DFT results

SOGGA run on tetragonal Co3ZnGa2 in P4/mmm, tetragonal, Al dopant on a Co site (next to 8 Ga), site fraction 1/12 finished: spin polarization near EF = 0.94 %, net spin magnetisation per cell = 0.574 μB, maximum local spin moment = 0.358 μB